When the reaction [C5H7O2]* + Hf(NMe2)4 → NMe2* + [C5H7O2]Hf(NMe2)3* (Hf(NMe2)4 = tetrakis(dimethylamido)hafnium) at a full inhibitor layer of acetylacetone (enol) (bound by Hacac + OH* → C5H7O2* + H2O; 2.8 per nm²) on wurtzite-type CoO(0001) surface with a bridging OH coverage of 5.7 nm⁻² (model of the native oxide of Co) (surface cell area 1.40 nm²) is calculated with optB88-vdW//r²SCAN+rVV10 (remark: not checked against measurements; a higher saddle may lie on the way; an unconfirmed saddle; other bonds change too; this method nearly closes the oxide's gap), the transition-state energy relative to the separated reactants is 2.35 eV and the barrier height measured from the adsorbed state is 3.29 eV.
When a vacancy on the Ga sublattice neighboring the H interstitial in InGaZnO4 (P2/m) (ordered cation arrangement, net magnetization 1 μB (q = +1), 0 μB (q = 0)) is calculated with HISS (remark: one charge is never the lowest (negative U); from an extrapolated curve; such barriers missed their lab check, and real ones can be far lower), the classical barrier for hole capture at charge state 0 (configuration-coordinate diagram) is 0.04 eV.
When the reaction [C2H3O2]H* + Hf(NMe2)4 → [C2H3O2]Hf(NMe2)3* + HNMe2 (Hf(NMe2)4 = tetrakis(dimethylamido)hafnium) at a full inhibitor layer of acetic acid (bound by AcOH + OH* → C2H3O2* + H2O; 3.9 per nm²) on amorphous Ta2O5 with 4.7 OH per 100 Å² of surface (cell footprint 1.27 nm², gas pressure set to 10 Pa) is calculated with transition-state theory on optB88-vdW//r²SCAN+rVV10 (remark: not checked against measurements; an upper limit; one patch of a glass that a learned potential made; the slab has a lower form; with estimated vibrations), the base-10 logarithm of the reactive sticking coefficient, 250 °C is 0.0.
When Ir on Al's site in θ-CuAl2 (I4/mcm) is calculated with GGA-PBEsol (remark: not checked against measurements), the lowest principal value of the force dipole tensor (positive when it dilates the crystal) is -8.6 eV, the median of the three elastic dipole tensor eigenvalues (positive when the crystal tends to expand) is -1.9 eV and the elastic dipole tensor, max. principal value (> 0 for expansion) is -0.7 eV.
We ran one-shot HSE06 on r²SCAN+rVV10 orbitals and geometries on a substrate-free alpha-Al2O3 film (R-3c corundum) with (01-12) orientation and 8 layers of cations (4.8 × 4.8 × 13.0 Å cell setting, bare surfaces, lateral lattice parameters relaxed, areas from the unrelaxed slab) (remark: not checked against measurements) and found that its surface energy per unit area (mean of both faces) is 1.80 J m⁻² and its energy relative to the bulk α (corundum, R-3c) phase is 341.2 meV per cation.
We ran r²SCAN+rVV10 on rescaled rev-vdW-DF2 geometries on substitutional Al at a top-layer Si site of the Si/Ti-terminated Ti5Si3(0001) surface (remark: the same calculation in rev-vdW-DF2 missed its lab check on pure metals; the slab may have a lower magnetic state) and found that its E_f(Al_Si) with respect to solid Al and Si is 1.39 eV and its E_segr from a like site at 5.1 Å depth to this site (negative if exothermic) is 0.03 eV.
We ran r²SCAN on 1/6[11-2](111) slip in Pd (Fm-3m) (stretched by 3% perpendicular to the plane, with the work term for that constant stress included) and found that its length of the slip vector, b is 1.596 angstrom.
When gaseous PH2(OtBu) (name: (tert-butoxy)phosphine) is calculated with ωB97X-D3(BJ), the stockholder (Hirshfeld) charge on P is 0.13 e, the Hirshfeld atomic charge of each terminal H bound to the P centre is -0.02 e and the Hirshfeld (stockholder) charge of the t-butoxy moiety is -0.08 e.
When a single Cu adatom on Cu(100) under 1.5% of biaxial compression is calculated with r²SCAN+rVV10, the shortest distance to an Cu atom at the most stable adsorption site is 2.38 angstrom, the adsorption height at the most stable site, measured from the clean surface's topmost atom is 1.62 angstrom, the Bader charge at the most stable site is -0.02 e and the absolute value of the Hirshfeld-projected spin moment on the adatom, most stable site is 0.00 μ_B.
When the Co interstitial in cubic SrTiO3 (each chemical potential set to the energy per atom of the pure element) is calculated with rev-vdW-DF2 with HSE06 band edges (remark: a lower state may be missing; not checked against measurements), the defect formation energy at mid-gap is 1.99 eV and the favoured charge state with the Fermi energy at the middle of the band gap is 2 e.
When the gas-phase reaction [In(NHMe)3]2 → 2 In(NHMe)3 is calculated with a collision-limit estimate on r²SCAN-D4//PBE0-D3(BJ) (remark: not checked against measurements), the upper-bound log10 k(p→∞) at 200 °C, with k in s⁻¹ is -1.3, the upper-bound log10 k(p→∞) at 300 °C, with k in s⁻¹ is 2.4 and the upper-bound log10 k(p→∞) at 400 °C, with k in s⁻¹ is 5.1.
When an O atom (bonded to 1 In and 3 Ga; 3.35 Å from the defect) at interstitial H (charge +1; as a hydroxyl; nearest metals Ga at 2.4 Å, In at 2.4 Å, Zn at 2.5 Å, Ga at 2.6 Å and Ga at 2.9 Å) in In-Ga-Zn oxide (amorphous, 2:3:1 metal atomic ratio) is calculated with r²SCAN (remark: such values missed their lab check; a learned potential made the glass), the C_Q(¹⁷O) is 3.48 MHz and the quadrupolar asymmetry is 0.61.